[DFT (PBEsol)] VFe2Si (space group Fm-3m), at 7.5 GPa: wavenumber of the lowest-lying optical phonon at the Brillouin zone centre (negative if imaginary) = 264.8 cm^-1